Calculated properties

r²SCAN run on MgMnGe (space group P4/nmm) finished: r.m.s. amplitude of thermal vibration of Mg along the c-axis at T = 298 K = 0.091 Å, rms vibrational amplitude of magnesium in a direction perpendicular to c at 298 K = 0.109 Å, r.m.s. amplitude of thermal vibration of Mn along the c-axis at T = 298 K = 0.081 Å, rms vibrational amplitude of manganese in a direction perpendicular to c at 298 K = 0.083 Å, r.m.s. amplitude of thermal vibration of Ge along the c-axis at T = 298 K = 0.081 Å, rms vibrational amplitude of germanium in a direction perpendicular to c at 298 K = 0.084 Å
r2SCAN+U run on NiIrF6 (space group R-3) finished: r.m.s. amplitude of thermal vibration of Ni along the c-axis at T = 298 K = 0.082 Å, rms vibrational amplitude of nickel in a direction perpendicular to c at 298 K = 0.087 Å, r.m.s. amplitude of thermal vibration of Ir along the c-axis at T = 298 K = 0.073 Å, rms vibrational amplitude of iridium in a direction perpendicular to c at 298 K = 0.078 Å, r.m.s. amplitude of thermal vibration of F along the c-axis at T = 298 K = 0.113 Å, rms vibrational amplitude of fluorine in a direction perpendicular to c at 298 K = 0.108 Å
r²SCAN run on ZrMoGe (space group Pnma) finished: √⟨u_a²⟩ of Zr at 298 K = 0.062 Å, b-axis RMS displacement of Zr at 298 K = 0.060 Å, r.m.s. amplitude of thermal vibration of Zr along the c-axis at T = 298 K = 0.062 Å, √⟨u_a²⟩ of Mo at 298 K = 0.057 Å, b-axis RMS displacement of Mo at 298 K = 0.062 Å, r.m.s. amplitude of thermal vibration of Mo along the c-axis at T = 298 K = 0.053 Å
r²SCAN run on CaSbAsO6 (space group P-31c) finished: r.m.s. amplitude of thermal vibration of Ca along the c-axis at T = 298 K = 0.073 Å, rms vibrational amplitude of calcium in a direction perpendicular to c at 298 K = 0.085 Å, r.m.s. amplitude of thermal vibration of Sb along the c-axis at T = 298 K = 0.074 Å, rms vibrational amplitude of antimony in a direction perpendicular to c at 298 K = 0.055 Å, r.m.s. amplitude of thermal vibration of As along the c-axis at T = 298 K = 0.071 Å, rms vibrational amplitude of arsenic in a direction perpendicular to c at 298 K = 0.056 Å
r2SCAN+U run on Ba2MnO3 (space group C2/c) finished: √⟨u_a²⟩ of Ba at 298 K = 0.102 Å, b-axis RMS displacement of Ba at 298 K = 0.086 Å, r.m.s. amplitude of thermal vibration of Ba along the c-axis at T = 298 K = 0.088 Å, √⟨u_a²⟩ of Mn at 298 K = 0.092 Å, b-axis RMS displacement of Mn at 298 K = 0.079 Å, r.m.s. amplitude of thermal vibration of Mn along the c-axis at T = 298 K = 0.083 Å
r²SCAN run on monazite-type SrSeO4 finished: √⟨u_a²⟩ of Sr at 298 K = 0.098 Å, b-axis RMS displacement of Sr at 298 K = 0.092 Å, r.m.s. amplitude of thermal vibration of Sr along the c-axis at T = 298 K = 0.092 Å, √⟨u_a²⟩ of Se at 298 K = 0.083 Å, b-axis RMS displacement of Se at 298 K = 0.083 Å, r.m.s. amplitude of thermal vibration of Se along the c-axis at T = 298 K = 0.083 Å
r²SCAN run on CuCrHfS4 (space group Imma) finished: √⟨u_a²⟩ of Cu at 298 K = 0.099 Å, b-axis RMS displacement of Cu at 298 K = 0.102 Å, r.m.s. amplitude of thermal vibration of Cu along the c-axis at T = 298 K = 0.105 Å, √⟨u_a²⟩ of Cr at 298 K = 0.075 Å, b-axis RMS displacement of Cr at 298 K = 0.078 Å, r.m.s. amplitude of thermal vibration of Cr along the c-axis at T = 298 K = 0.080 Å
r2SCAN+rVV10 run on Li2Sn(OH)6·2H2O (space group P2_1/c) finished: √⟨u_a²⟩ of Li at 298 K = 0.116 Å, b-axis RMS displacement of Li at 298 K = 0.128 Å, r.m.s. amplitude of thermal vibration of Li along the c-axis at T = 298 K = 0.116 Å, √⟨u_a²⟩ of Sn at 298 K = 0.081 Å, b-axis RMS displacement of Sn at 298 K = 0.092 Å, r.m.s. amplitude of thermal vibration of Sn along the c-axis at T = 298 K = 0.087 Å